Simulation summary

Task: estimate the r²SCAN result for bicrystal of bcc Mo with interstitial O at the asymmetric Σ33 33.6° boundary ($\bar{2}$ $\bar{1}$3 5)∥($\bar{3}$ $\bar{3}$ 2) (MLIP stability rank 28/90 (rank 1 most stable), solute coverage 0.72 atoms/nm²).
Answer: shortest O–Mo interatomic distance 2.08 angstrom, Bader charge on the oxygen solute -1.26 e and oxygen solute atomic volume from Voronoi tessellation 10.9 Å3

Q: What does DD-PBE0 on HSE06 geometries give for N$_\text{Si}$ in zinc blende Si$_{0.5}$Ge$_{0.5}$ (an ordered alloy, charge 0, spin 1/2, about Td symmetry, nucleus: Ge with 1 N at 2.13 Å and 3 Si at 2.44 Å, with the most spin, mean of 4 alike) (remark: the isotropic part lacks core polarization)?
A: The isotropic hyperfine coupling A$_{iso}$ of the ⁷³Ge nucleus is -35.3 MHz and the ⁷³Ge axial hyperfine parameter b (defined by A∥ = a + 2b) is -3.33 MHz.